Calculated properties

We ran DFT-r2SCAN on polar orthorhombic (Pca21) ZrO2 with Ba on 3.12% of the cation sites and W on 3.12% of the cation sites (stress-free, one quasi-random Zr30BaWO64 cell) and found that its average low-frequency dielectric constant at constant strain is 29.7, its static dielectric constant along the long a axis at fixed strain is 23.5, its static dielectric constant along b at fixed strain is 32.7 and its ε_33^S (static, polar axis c) is 32.7.

When the reaction GeH4(g) + Cl* → GeH3* + HCl(g) (exchange with a surface group; the two bonds swap partners) at a surface Ge atom on Cl-covered Ge(001)-2×1 (2.56 nm² cell) is calculated with r²SCAN+rVV10, the new Ge-Ge bond length in the product is 2.43 Å.

When a substitutional Ta impurity at the Si site (Ta_Si) in trinickel silicide in Pm-3m, #221 is calculated with DFT-r2SCAN, the QTAIM atomic charge q(Ta) is 1.35 e, the local magnetic moment on Ta is 0 μ_B, the relaxation volume is 6.7 Å³ and the closest Ta-Ni contact is 2.50 Å.

When an O atom (neighbours Ga at 1.83 Å (which has 4 O), Ga at 1.85 Å (4 O), In at 2.09 Å (6 O); 3.5 Å from the defect) at an O vacancy (charge +2; the missing O was bonded to 1 In and 2 Ga; nearest metals In at 2.4 Å, Ga at 2.5 Å, Ga at 2.6 Å, Ga at 2.8 Å and Ga at 3.2 Å) in non-crystalline In-Ga oxide of metal composition In:Ga = 1:2 is calculated with HSE06 ΔSCF on r²SCAN geometries (remark: not checked against measurements; a learned potential made the glass; includes a lasting rearrangement of the glass; without the cell's charged background, about 0.2 eV higher per unit of positive charge), the ΔBE(O 1s) relative to the O mean in the defect-free film is 0.06 eV.

We ran DFT-HSE06 on a substitutional O impurity at the N site adjacent to a B vacancy (O_N–V_B) in h-boron nitride (at the measured lattice, charge 0, spin 1, about C2v symmetry, nucleus: B with 3 N at 1.40 to 1.45 Å, 1.4 Å from the atom with the most spin, mean of 2 alike) (remark: in a test radical the isotropic part was over 25% off the all-electron value) and found that its isotropic hyperfine parameter a for ¹¹B is -6.35 MHz and its dipolar hyperfine coupling T of ¹¹B (A∥ = a_iso + 2T) is 3.56 MHz.

We ran DFT-PBEsol on the band of the O-H stretch of OH bonded to Si (one mode per cell) at the reacting site before the step Mg-O-H* + HfCl4 → Mg-O-HfCl3* + HCl (earlier: MgCp2 binds at O-H and loses Cp as CpH, then H2O replaces the grafted group's Cp with OH, releasing CpH) on α-cristobalite SiO2(101) with 4.9 single silanols per nm² (1.6 nm² cell) (remark: not checked against measurements; other bonds also changed, which the equation doesn't show; rough, from few k-points) and found that its sum of the two in-plane components of the infrared intensity per cell is 310 km/mol.

We ran DFT-r2SCAN on beryllium telluride in F-43m, #216 (in shear on (111) along [1-10], other stresses relaxed) and found that its Be-Te bond length (most elongated bond of this type) under a shear strain of 37.2% is 2.640 Å, its Be-Te bond length (most elongated bond of this type) under a shear strain of 38.5% is 2.669 Å and its Be-Te bond length (most elongated bond of this type) under a shear strain of 40.2% is 2.737 Å.

We ran DFT-PBEsol on polar orthorhombic (Pca21) HfO2 with Sr on 6.25% of the cation sites and compensating vacancies on 3.12% of the O sites (clamped to the polar phase's (001) plane at 0% biaxial strain, in its own lowest orientation, one quasi-random Hf30Sr2O62 cell) (remark: not checked against measurements) and found that its ΔE vs. polar Pca21 film is 0.0 meV per formula unit.

We ran dielectric-dependent r²SCAN hybrid on r²SCAN geometries on Hf on an interstitial site at the Frank sessile partial dislocation of interstitial type in silicon in Fd-3m, #227 (Burgers vector 1/3⟨111⟩, line along ⟨110⟩, fault plane (111), core structure: 5/7 ring, with every atom fourfold, one defect per 15.4 Å of line) (remark: the same calculation in r2SCAN missed its lab check) and found that its binding energy to the dislocation (positive = attractive) for a mid-gap Fermi level, charge state 0 at the core and +1 in the bulk is 1.84 eV.

When Ti on Hf's site in HfSiO4 in I41/amd (charge +1, spin 1/2, about C1 symmetry, nucleus: Hf with 8 O at 2.06 to 2.32 Å, 2.13 Å from the atom with the most spin) is calculated with DD-PBE0 on HSE06 geometries, the ∫(ρ↑ − ρ↓) dV over the atom's Voronoi cell is -0.013 electrons.

When an ordered monolayer of the alcohol C8H18O (R-OH → RO* + H*, R = octyl, H* on a surface anion) on adsorbate-free RuO2(110) (5.1 molecules per nm², 2 per cell) is calculated with rev-vdW-DF2 (remark: not checked against measurements; r2SCAN+rVV10's magnetism here may be an artefact; protons moved, so the layer isn't quite the equation's product; without spin, though the layer may be magnetic), the energy change per molecule on reaction of the gas with the uncoated surface (negative if energy is released) is -2.01 eV and the area-normalised energy of reaction between the uncoated substrate and the vapour (negative when exothermic) is -10.2 eV/nm².

We ran RPBE//rev-vdW-DF2 on the step N2O* → N2* + O* on p-cymene-precovered Ru(0001) (0.6 p-cymene/nm²) (1.59 nm² cell, cymene: p-cymene) and found that its intrinsic activation energy of the surface step, from the adsorbed reactant is 0.10 eV and its reverse E_a relative to isolated adsorbed products is 3.12 eV.

We ran TASK on r²SCAN geometries on I-doped InGaZnO4 (R3m, 2.78% of O sites substituted, 1.4×10²¹ cm⁻³) (crystal with Ga and Zn in separate layers, periodic array of neutral dopants, site beside 1 Ga and 3 Zn, at the undoped r2SCAN lattice, no spin-orbit coupling) (remark: not checked against measurements) and found that its dopant scattering strength for electrons 1.51 eV from the band edge at scattering vector 0.73 Å⁻¹, as rms matrix element times cell volume is 49 eV Å³.

We ran r²SCAN+rVV10 on Ti(OiPr)4 adsorbed on bare Al(111) (coverage 0.69 per nm², intact) (remark: this method missed its lab check) and found that its adsorption energy E_ads (negative = exothermic) is -1.82 eV.

We ran CCSD(T)//ωB97X-D3(BJ) on gaseous Co(CO)(NO)(NCMe) (name: (acetonitrile)(carbonyl)(nitrosyl)cobalt) (remark: not checked against measurements) and found that its IP_vert is 6.69 eV, its IE_ad is 6.53 eV and its VDE (rearranged anion) is 2.02 eV.

We ran DFT-PBEsol on Nb_6/TiC(100) (clean surface) (lowest form found, unreacted with the surface) (remark: the same calculation in r2SCAN+rVV10 missed its lab check) and found that its island binding energy per atom with respect to well-separated adatoms (> 0 if bound) is 1.19 eV, its E_(N−1) + E_1 − E_N (adsorbed clusters and isolated adatom) is 1.87 eV, its formation energy per metal atom (reference: bulk metal) is 1.08 eV and its energy to split into supported clusters of 4 and 2 atoms is 1.84 eV.

We ran DFT-HSE06 on an added N atom (bonded to 2 O at 1.32 to 1.40 Å with an angle of 107°; 6.0 Å into the amorphous InGaZn4O7 from the interface) at N on O's site with added H (charge +5; spin moment 1 μB; 6.7 Å into the amorphous InGaZn4O7 from the interface) in a stack of all-amorphous Al2O3-on-InGaZn4O7 stack (remark: one small model of the interface; includes a wider rearrangement of the stack; an unsure alignment; atoms move off their sites) and found that its q_N (IAO, ground state) is 0.05 e.

When the reaction Ni(tmeda)Cl2(g) + 2 [Al(CH3)2Cl]2(g) → NiAl(s) + 3 Al(CH3)Cl2(g) + tmeda(g) + 5 CH3(g) (tmeda: tetramethylethylenediamine) is calculated with ωB97M(2) with measured sublimation enthalpies and rev-vdW-DF2's formation energy of the solid (remark: the same calculation in ωB97M-V missed its lab check), the ΔH_r at 298 K is 9.67 eV.

When a substitutional Cd impurity at the Ge site (Cd_Ge) in argutite (germanium dioxide) (charge 0, spin 1, about D2h symmetry, nucleus: Ge with 6 O at 1.84 to 1.91 Å, 3.48 Å from the atom with the most spin, mean of 4 alike) is calculated with DD-PBE0 on HSE06 geometries, the C_Q(⁷³Ge) is 25.3 MHz and the ∫(ρ↑ − ρ↓) dV over the atom's Voronoi cell is -0.001 electrons.

We ran rev-vdW-DF2 with spin-orbit coupling on the AbBcA BaCcB configuration of double-layer In2S3 (α-In2Se3 structure type, outer cations tetrahedral, inner cations octahedral) (under a vertical pressure of 2 GPa, sites lettered from the bottom, anions in capitals) (remark: not checked against measurements; a layer's own planes slip at some shifts, so it may keep its form only by symmetry) and found that its average electrostatic potential at the top-layer atoms relative to the bottom-layer atoms is 20.0 mV.

When the addition RuOF4(g) + HI(g) → Ru(OH)F4I(g) is calculated with ωB97X-D3(BJ) (remark: spin-contaminated), the d(H–I) of the broken bond in the product is 5.06 Å, the Mayer bond order between the formerly bonded H and I atoms in the product is 0.00, the interatomic distance R(Ru-I) of the newly created bond in the product is 2.83 Å, the Mayer bond order of the product's new ruthenium–iodine bond is 0.52, the interatomic distance R(H-O) of the newly created bond in the product is 0.97 Å and the Mayer bond order of the product's new hydrogen–oxygen bond is 0.92.

When a W atom (in Cl3W; bonded to 3 Cl, and to 4 Rh of the surface) of the adsorbed product of the step WCl4* → WCl3* + Cl* (earlier: WCl5 dissociates at its bond to Cl) on bare Rh(111) slab (coverage 1.01 per nm²) is calculated with r²SCAN ΔSCF on r²SCAN+rVV10 geometries (remark: not checked against measurements; the product may have lower forms; less sure for a transition metal in a compound), the work-function-corrected W 4f7/2 binding energy shift vs. W with 6 bonded F neighbours in WF6 vapour (Φ of the adsorbate-free surface added) is -8.32 eV, the tungsten 4f7/2 chemical shift (initial-state part, relative to tungsten bonded to 6 F in WF6 vapour, after adding the work function of the surface without adsorbates) is -3.92 eV and the final-state (FS) term of the W 4f7/2 CLS (ref. W bound to 6 F in WF6 gas, adsorbate-free surface WF added) is -4.40 eV.

When a substitutional Au impurity at the In site (Au_In) in c-indium oxide (charge +1, spin 1/2, on the In site with 6 O at a mean 2.18 Å, about Ci symmetry, nucleus: Au with 6 O at 2.03 to 2.27 Å, part of the defect and with the most spin) is calculated with PBEsol on HSE06 geometries (remark: transition-metal guests' couplings missed their lab check; this charge is never the stable one; the orbital term is left out, and may be large), the isotropic HFCC of gold-197 is -1.32 MHz and the ¹⁹⁷Au anisotropic hyperfine coupling b (A_∥ = a + 2b) is 15.6 MHz.

We ran DFT-r2SCAN on (100) cleavage through a layer of substitutional Mg on Cu sites in copper in Fm-3m, #225 (3.92 Mg per nm² or 1 per 4 primitive cells of the plane, neutral cell, cut between atomic planes 1.79 Å apart) and found that its traction at a rigid opening displacement of 0.25 Å is 15.8 GPa, its traction at a rigid opening displacement of 0.45 Å is 20.5 GPa, its traction at a rigid opening displacement of 0.59 Å is 21.2 GPa, its traction at a rigid opening displacement of 0.65 Å is 21.2 GPa, its traction at a rigid opening displacement of 0.9 Å is 18.9 GPa and its traction at a rigid opening displacement of 1.4 Å is 11.9 GPa.

We ran PBEsol ΔSCF on r²SCAN+rVV10 geometries on a Cl atom (bonded to Ta; Cl-Ta 2.31 Å; one of 3 alike) of intact adsorbed TaCl5 on Si0.5Ge0.5(100)-p(2×2) (clean, asymmetric-dimer model) (coverage 0.82 per nm²) (remark: not checked against measurements; one random arrangement of the alloy; partly dissociated, with a bond stretched by over 18%; less sure, as electrons probably drifted into a level that the hole pulls down) and found that its core-level Cl 2p3/2 binding-energy shift relative to Cl bonded to Ta in gaseous TaCl5, a mean over 5 such atoms is -1.95 eV.

We ran RPBE on r²SCAN+rVV10 geometries on a slab of hexagonal wurtzite Zn0.67Mg0.33O(0001) in contact on both sides with the (0001) surface of short-circuited rhenium electrodes (8 cation planes thick, ordered alloy with zigzag chains of the rarer cation, hcp Re strained to fit the film, single domain) (remark: the same calculation in HSE06 missed its lab check; an interface reacted; a band edge is near the Fermi level in r2SCAN+rVV10, so carriers may spill into the film) and found that its E_C − E_F at the interface that the polarisation points away from is -0.49 eV, its n-type SBH (polarization into the interface) is 0.35 eV, its Schottky barrier for holes Φ_Bp (P away from the contact) is 2.32 eV and its hole Schottky barrier height with polarization pointing toward the interface is 1.47 eV.

When an O atom (bonded to 3 In and 1 Zn; 3.78 Å from the defect) at interstitial H (charge -1; as H on metal; nearest metals In at 1.8 Å, In at 1.8 Å, In at 3.2 Å, In at 3.5 Å and In at 3.6 Å) in amorphous In-Zn oxide (In:Zn = 2:1) is calculated with DFT-r2SCAN (remark: not checked against measurements; a learned potential made the glass; usually not the lowest form at this charge; includes a lasting rearrangement of the glass; without the cell's charged background, about 0.2 eV higher per unit of positive charge; with the core hole its sign may differ), the initial-state contribution to the O 1s binding energy shift from the average over O atoms in the defect-free film is -0.26 eV and the O 1s binding energy shift without final-state effects, relative to the same atom in the absence of the defect is 0.11 eV.

When an In atom (neighbours O at 2.16, 2.16, 2.24, 2.25 and 2.34 Å; H at 1.87 Å; nearest metal Zn at 3.15 Å; 1.87 Å from the defect) at an O vacancy holding two H (charge 0; as two H on metals; the missing O was bonded to 3 In; nearest metals In at 1.8 Å, In at 2.2 Å, In at 2.3 Å, In at 3.1 Å and In at 3.3 Å) in non-crystalline In-Zn oxide of metal composition In:Zn = 5:1 is calculated with HSE06 ΔSCF on r²SCAN geometries (remark: not checked against measurements; a learned potential made the glass; includes a lasting rearrangement of the glass), the ΔBE(In 3d) relative to the In mean in the defect-free film is 0.18 eV.

When gold solute at the Σ3[1-10](112) symmetrical tilt grain boundary in body-centered cubic molybdenum (one solute atom per 0.73 nm²) is calculated with DFT-PBEsol (remark: the same calculation in r2SCAN missed its lab check), the lowest segregation energy, referenced to a substitutional site in bulk Mo (negative values favour segregation) is -0.52 eV.

We ran DFT-HSE06 on a substitutional Mo impurity at the Ti site (Mo_Ti) in tetragonal strontium titanate (charge 0, spin 1, about C4h symmetry, nucleus: O with 2 Ti at 1.92 to 1.98 Å and 3 Sr at 2.75 to 2.77 Å, 4.37 Å from the atom with the most spin, mean of 8 alike) (remark: some of the distortion may be the host's own) and found that its isotropic hyperfine parameter a for ¹⁷O is -0.17 MHz, its anisotropic part b of the ¹⁷O hyperfine interaction (A∥ = a_iso + 2b) is -0.20 MHz, its ¹⁷O quadrupole coupling constant is -1.13 MHz, its quadrupole asymmetry parameter is 0.11 and its ∫(ρ↑ − ρ↓) dV over the atom's Voronoi cell is 0.003 electrons.

We ran transition-state theory with Eckart tunneling on PBE0-D3(BJ)//ωB97X-D3(BJ) (ωB97X-V for some structures) on the vapor-phase conversion of MoF6 and In(CH3)3 into Mo(CH3)F5 and In(CH3)2F by exchange of ligands (remark: not checked against measurements; the pair may be trapped as a complex) and found that its log10 of the bimolecular rate constant in cm³/(molecule·s) at 100 °C (high-pressure limit) is -20.4, its log10 of the bimolecular rate constant in cm³/(molecule·s) at 200 °C (high-pressure limit) is -19.3, its log10 of the bimolecular rate constant in cm³/(molecule·s) at 300 °C (high-pressure limit) is -18.6 and its log10 of the bimolecular rate constant in cm³/(molecule·s) at 400 °C (high-pressure limit) is -18.1.

When an O atom (bonded to 3 In at 2.06 to 2.12 Å) in amorphous In-Ga oxide (In:Ga = 1:1) (defect-free, quenched sample 5) is calculated with HSE06 on r²SCAN geometries (remark: such values missed their lab check; a learned potential made the glass), the ¹⁷O C_Q is 5.76 MHz.